Calculated properties

formula  space group  system  method  remark  result  expt.
ordered Hg₀.₇₅Cd₀.₂₅Se₀.₅Te₀.₅  No. 160  -  Stillinger-Weber (force field)  -  bulk modulus B_0 47 GPa  -
Mo2VSe6  C2/m  -  rev-vdW-DF2  -  volume per atom 20.7 Å³/atom  -
PdAu2  C2/m  -2.4% uniaxial strain along [010]  MACE-MPA-0 (machine-learned potential)  -  E_strain 1.918 meV/atom; uniaxial normal stress (compression negative) -1.422 GPa  -
WSi  No. 198  uniaxial strain ∥ [111]: +1.5%  r²SCAN  -  DOS within ~0.2 eV of E_F 0.550 states/eV per atom; E_strain 3.517 meV/atom; uniaxial normal stress (compression negative) 5.232 GPa  -
MnO  No. 166  (0001)-plane biaxial strain: -3.6%, cell clamped out of plane  PBEsol+U  -  theoretical VBM–CBM gap 2.19 eV  unstrained MnO (Fm-3m): band gap 3.6 eV (298 K)
Ti₃Co₃NiPtAl₂  No. 8  uniaxial strain ∥ [010]: -1.2%  PBEsol  -  net magnetic moment μ 0.09 μB/atom  -
Pt6In  R-3  -  PET-OMat-S (machine-learned potential)  -  elastic constant C11 263.4 GPa; elastic constant C12 217.6 GPa; elastic constant C13 117.9 GPa; elastic constant C33 322.1 GPa; elastic constant C44 -2.02 GPa  -
TaPt3Se8  C2/m  -  r²SCAN+D3(BJ)  -  formation energy from the elements -0.50 eV per atom  -
TaIrCu₄  No. 216  -  PET-OMAD-S (machine-learned potential)  without LO-TO splitting  highest phonon wavenumber at q = 0 (without LO–TO splitting) 406 cm⁻¹  -
TiPtNi2Si4  Pm  -  LDA  doubtful: it includes the strain energy of another functional's geometry  formation energy from the elements -0.54 eV per atom  -
V₂Ru  No. 164  -  MACE-MPA-0 (machine-learned potential)  -  isotropic shear modulus μ (Hill approximation) 94.46 GPa; Hill Young's modulus E_H 251.3 GPa; elastic constant C11 361.8 GPa; elastic constant C12 174.7 GPa; elastic constant C13 194.1 GPa; elastic constant C33 369.0 GPa  -
ordered In₀.₈Ga₀.₂P  No. 82  -  HSE06  -  theoretical minimum direct band gap 1.609 eV  In0.8Ga0.2P (alloy, F-43m): band gap 1.54 eV (single crystal, 300 K, direct, absorption)
Fe₆IrAl  No. 166  -  HSE06  -  volume per atom 12.9 Å³/atom  -
C₄H₉N₇  No. 11  P = 8 GPa  rVV10  doubtful  reciprocal of the direction-averaged inverse hole effective mass 4.373 m₀  -
Sc3Rh2Ag3  P-62m  -  SevenNet-l3i5 (machine-learned potential)  -  lowest zone-centre optic mode frequency (negative when imaginary) 56.43 cm⁻¹  -
Sc₄Sb₂PS  No. 123  -  PBEsol  -  volume per atom 21.2 Å³/atom  -
Cu₃Mo₁₃  No. 38  -  HISS  -  theoretical VBM–CBM gap 0.00 eV  -
Al₄Ru₂CoCu  No. 38  -  PBEsol  -  volume per atom 12.6 Å³/atom  -
C₄H₆O₂Te₂  No. 2  -  rVV10  -  volume per atom 13.1 Å³/atom  -
Pb₂CdSnTe₄  No. 166  -  r²SCAN  -  volumetric mass density 7.396 g/cm3; average nearest-neighbor distance ⟨d_NN⟩ 3.159 Å; unit-cell parameter a 4.511 Å; c-axis length 44.17 Å; mean distance d_avg of the 6 nearest atoms from the Te site 3.191 Å  -
Ti₆CoPt  No. 139  (001)-plane biaxial strain: +2%, cell clamped out of plane  HSE06  -  theoretical VBM–CBM gap 0.00 eV  -
PbZnSe₂  No. 123  -  HSE06  doubtful: it includes the strain energy of another functional's geometry  formation energy from the elements -0.40 eV per atom  -
ordered W₀.₂₅Mo₀.₇₅O₂  No. 71  -  PBEsol  -  formation energy from the elements -2.03 eV per atom  -
CoCu₁₁  No. 12  -  MEAM (force field)  -  volume per atom 11.8 Å³/atom  -